Simulation summary

HSE06 gives BiLi2O6V (space group R3, No. 146) (in the unit cell of Li2NbBiO6) a calculated minimum vertical band gap of 2.423 eV.
GGA-PBE predicts that GaAl2As3 (space group Imm2) (remark: doubtful: it includes the strain energy of another functional's geometry) has a formation energy per atom of -0.43 eV atom⁻¹.
MACE-MPA-0 (machine-learned potential) predicts that NaLi2S3 (space group Amm2) has a V/N of 19.5 Å³ per atom.
r²SCAN predicts that BaCaHf2O6 (space group P4mm) (P4mm order with 67% unlike pairs) (remark: doubtful: it includes the strain energy of another functional's geometry) has an energy per atom referenced to the I4mm atomic arrangement of -1.445 meV atom⁻¹.
PW91 predicts that tausonite (strontium titanate) ([110] axis strained uniaxially by +1%) has a calculated energy gap of 1.73 eV. Experiment gives unstrained SrTiO3 (cubic perovskite, Pm-3m) a band gap of 3.2 eV.
PET-OMat-S (machine-learned potential) gives hexagonal CoNiP (space group P-62m) a formation energy per atom of -0.50 eV atom⁻¹.
PET-OMAD-S (machine-learned potential) predicts that MoN6W5 (space group Pmm2, No. 25) (+1.5% shear deformation between [010] and [001]) has a total energy per atom referenced to zero strain of 0.746 meV atom⁻¹ and a shear stress of 1.388 GPa.
HSE06@PBE gives AsAu3ClCs (space group P3m1, No. 156) a calculated minimum vertical band gap of 1.266 eV.
PBE+D3(BJ) predicts that NbSnS2Se2 (space group P-6m2) has a crystal density of 5.620 g/cm³, a ⟨dNN⟩ of 2.606 Å, a lattice parameter along the a axis of 3.510 Å, a cell length c of 12.01 Å and an average distance from the Sn site to its 6 nearest neighbors of 2.601 Å.
GGA-PBE gives Cu2Al3 (space group P-3m1) (-1.6% biaxial strain in the (0001) plane) an ε⊥ (normal to the (0001) plane) of 0.734 %.
GGA-PBEsol predicts that AlCdZn (space group P4mm, No. 99) (remark: doubtful) has an average band velocity magnitude at EF of 10.46 10⁵ m/s.
AM05 gives indium arsenide ((110) biaxial strain, ε = +2%) a lowest ω_opt(Γ) (< 0 if imaginary) of 201.9 cm^-1.